Calculated properties

r²SCAN run on amorphous-phase In2O3, O atom (bonded to 4 In; to 3 In without the defect; 2.47 Å from the defect) at interstitial H (charge -1; as H on metal; nearest metals In at 1.8 Å, In at 2.0 Å, In at 2.5 Å, In at 3.3 Å and In at 3.7 Å) (remark: not checked against measurements; a learned potential made the glass; usually not the lowest form at this charge; without the cell's charged background, about 0.2 eV higher per unit of positive charge; with the core hole its sign may differ) finished: initial-state O 1s binding-energy shift (relative to its element's mean in the defect-free film) = -0.20 eV, initial-state O 1s binding-energy shift (relative to the same atom without the defect) = -0.19 eV
r2SCAN-D4/SMD//B3LYP-D4 run on aqueous cleavage of the Ge-O bond of GeH3-OH by H2O2 (keeping its O-O bond), microsolvated by 3 extra waters, 1 mol/L etchant, associative route (remark: this method missed its lab check) finished: Gibbs energy barrier at 25 °C (largest rise from the reactants or any minimum reached first) = 68.2 kJ/mol, log10 of the Eyring rate per bond in s⁻¹ (25 °C, 1 mol/L of etchant) = 0.9
PBEsol on rescaled r2SCAN geometries run on AuAl2 in Fm-3m, no. 225, O trapped at a vacancy of Al (remark: not checked against measurements) finished: log10 of the vacancies per host atom needed to trap half of the O (100 °C) = -15.9, log10 of the vacancies per host atom needed to trap half of the O (400 °C) = -8.8, log10 of the vacancies per host atom needed to trap half of the O (800 °C) = -5.6
rev-vdW-DF2 run on reaction Mo(N(CH3)2)4* → Mo(CH3NCH2)(N(CH3)2)3* + H* on Mo(110) precovered with 4.6 H per nm², A = 1.75 nm² finished: C-H distance in the transition state (breaking bond) = 1.48 Å, magnitude of the transition state's imaginary frequency (rigid slab) = 1060 cm-1, net Bader charge on the adsorbate in the transition state = -0.75 e, zero-point correction to the forward barrier = -0.15 eV
B2GP-PLYP-D3(BJ)//ωB97X-D3(BJ) run on gas-phase dissociation MgCl(SMe) → MgCl + SMe (remark: not checked against measurements) finished: bond dissociation energy at 0 K = 3.11 eV
rev-vdW-DF2 run on Cl in place of one Ti atom in the top plane of the Si/Ti-terminated C54-TiSi2(131) surface, axis convention a < b < c, Cl relaxes away from the substitutional site (remark: metastable, as the impurity lies lower away from the site) finished: height of Cl above the clean surface's top atoms = 1.25 Å, displacement of Cl from the lattice site = 1.96 Å, distance from Cl to the nearest Si = 2.29 Å, distance from Cl to the nearest Ti = 2.61 Å, Bader charge of Cl = -0.69 e, largest displacement of a host atom = 0.22 Å
r2SCAN-D4//ωB97X-D3(BJ) run on dissociative attachment process e + ReO2F2 → O⁻ + ReOF2 in the gas phase (remark: not checked against measurements) finished: thermochemical threshold energy at 0 K = 4.58 eV
r2SCAN+rVV10 run on Ge(100)-(2×1) with two H per dimer, one on each dimer atom, reaction Ge-H* + SiH2Cl2 → Ge-SiH2Cl* + HCl, supercell area of 1.28 nm² (remark: this method missed its lab check on barriers) finished: activation barrier (from the adsorbed state) = 1.68 eV, transition-state energy (relative to the separated reactants) = 1.38 eV
r²SCAN run on GaN, Ir_Ga defect finished: distance from the Ir atom to its nearest neighbour, N (charge -1) = 2.09 Å, displacement of the Ir atom from the lattice site (charge -1) = 0.15 Å
r2SCAN-D4//ωB97X-D3(BJ) run on the gas-phase dissociative ionization e⁻ + Ru(CO)4(N2) → Ru(CO)4 + N2⁺ + 2 e⁻ (remark: not checked against measurements) finished: thermochemical threshold energy at 0 K = 16.00 eV
HSE06 run on orthorhombic Cu3Ge, r2SCAN-optimized geometry with lattice parameters a < c < b finished: ballistic conductance per area (across the (001) plane) = 0.721 ×10¹⁵ S/m², ballistic conductance per area (across the (100) plane) = 0.800 ×10¹⁵ S/m², ballistic conductance per area (across the (010) plane) = 0.807 ×10¹⁵ S/m², ballistic conductance per area (across the (110) plane) = 0.832 ×10¹⁵ S/m², ballistic conductance per area (across the (101) plane) = 0.803 ×10¹⁵ S/m², ballistic conductance per area (across the (011) plane) = 0.752 ×10¹⁵ S/m²
r2SCAN+rVV10 run on W-site-doped 2H-WS2 (P63/mmc) with an atomic ratio V/(W + V) of 4.17% (7.7×10²⁰ cm⁻³), bulk layered solid, periodic dopant array in the neutral charge state, lattice constrained to that of the undoped solid (r2SCAN+rVV10) (remark: not checked against measurements) finished: mean linear lattice strain if the cell were freed = -0.219 %, lattice strain along c if the cell were freed = -0.879 %, lattice strain perpendicular to c if the cell were freed = 0.110 %, linear lattice strain per dopant density = -2.86 Å³, calculated change in the band gap from the dopants' lattice strain alone = -0.047 eV
r2SCAN + spin-orbit coupling run on BaMgGe in P4/nmm, no. 129, relaxed using the r2SCAN functional (remark: its Fermi surface is small, so slight doping could change this greatly) finished: mean Fermi velocity = 4.40 ×10⁵ m/s
RPBE//r2SCAN+rVV10 run on fluorinated α-Al2O3(0001), with 10.2 F per nm², ligand transfer F* + HCl → Cl* + HF, which hands Cl to a top Al atom (originally bonded to 2 O and 2 F), 1.37 nm² cell (remark: r2SCAN+rVV10 missed its lab check on barriers; no saddle was found; the starting site has a lower form) finished: activation barrier (from the adsorbed state) = 0.10 eV, overall barrier (largest rise from any state to a later one, desorption included) = 0.46 eV
r2SCAN with HSE06 band edges run on ordered Ge0.25Si0.75 in P-4m2, no. 115, Pb_Ge defect, ordered alloy, under the most favorable growth conditions for the defect, Δμ_Pb = 0 eV and Δμ_Ge = 0 eV relative to the elemental phases (remark: not checked against measurements) finished: formation energy with Fermi level at valence band top (charge 0) = 1.30 eV, formation energy with Fermi level in mid gap = 1.30 eV
PBE0-D3(BJ)//ωB97X-D3(BJ) run on gaseous Ga(CF3)2, name: bis(trifluoromethyl)gallium (remark: not checked against measurements) finished: vertical ionization energy = 9.07 eV, adiabatic ionization energy = 7.87 eV, vertical electron affinity = 2.03 eV, adiabatic electron affinity = 2.64 eV, anion vertical detachment energy = 3.22 eV
B2GP-PLYP-D3(BJ)//ωB97X-D3(BJ) run on gas-phase dissociative ionization e⁻ + GeCl3(OPh) → GeCl2(OPh) + Cl⁺ + 2 e⁻ (remark: not checked against measurements) finished: thermochemical threshold energy at 0 K = 16.73 eV
LAK on r2SCAN geometries run on Si-substituted GaAs (F-43m, Ga-site dopant fraction 6.25%, dopant concentration 1.4×10²¹ cm⁻³), periodically doped with neutral impurities, r2SCAN cell parameters from before doping, excluding SOC (remark: not checked against measurements; the sampled k-points may miss some valleys) finished: Fermi level above the conduction band edge = 0.689 eV
r2SCAN+rVV10 run on isolated slab with 5 metal-atom layers built from bulk ferroelectric Pca21 HfO2 in the (111) orientation, polarization along c, 1 F⁻ adsorbed on the positive surface and 1 H⁺ on the negative surface per 45 Å² cell (remark: not checked against measurements; sensitive to the arrangement of H; the k-mesh can miss a band edge) finished: ionisation energy (polarization's positive face) = 7.62 eV, ionisation energy (polarization's negative face) = 6.19 eV, electron affinity (polarization's positive face) = 2.98 eV, electron affinity (polarization's negative face) = 1.55 eV, calculated band gap (counting any surface states) = 4.64 eV
HSE06 run on Si on Ga's site near the interface of Si3N4 on the polar faces of GaN, 5.9 Å into the GaN from interface 1, the Ga face, (0001), of GaN against Si3N4, at a site bonded to 4 N, Fermi level at the VBM of GaN, against Si and α-Ga (remark: one site in one model; a hybrid's energy for a metal is a doubtful reference; not checked against measurements) finished: formation energy (charge +1) = -3.35 eV
PBE0-D3(BJ)//ωB97X-D3(BJ) run on appearance of F⁺ from gaseous BF(NH3) under electron impact (co-products: B(NH3) + 2 e⁻) (remark: not checked against measurements) finished: thermochemical threshold energy at 0 K = 24.44 eV
HSE06 run on H_i near the a-Al2O3/a-InGa3Zn2O8 interface, amorphous InGa3Zn2O8 layer, 0.6 Å away from interface 1, bonded to 1 oxygen when the charge is +1 and to 1 zinc when it is -1 (remark: one site in one model; one charge is only metastable; its depth differs with its charge; this method missed its lab check; includes rebonding) finished: mass-weighted displacement ΔQ between the charge states (+1/0) = 6.7 amu^½ Å
r2SCAN+rVV10 run on an N dangling bond (backed by two Si) near the interface of Si3N4 on the polar faces of Al0.25Ga0.75N, 2.7 Å into the amorphous Si3N4 from interface 1, the metal face, (0001), of Al0.25Ga0.75N against Si3N4, total charge 0, reaction: N• + H2 → N-H + H (remark: one path at one site in one model; the released atom ends up bonded, not free; not checked against measurements) finished: energy of the initial state relative to the neutral dangling bond alone and H2 in the gas = 0.60 eV, energy of the transition state relative to the neutral dangling bond alone and H2 in the gas = 0.79 eV, energy of the final state relative to the neutral dangling bond alone and H2 in the gas = -0.87 eV, reaction energy from separated reactants to separated products = -0.08 eV
optB88-vdW//rev-vdW-DF2 run on HCHO adsorbed on RhSi(011) (MnP type, b < a < c setting) with Si termination (remark: the same calculation in rev-vdW-DF2 missed its lab check) finished: adsorption energy (negative if bound) = -1.62 eV, formation energy (against CH4(g), H2O(g) and H2(g)) = 0.65 eV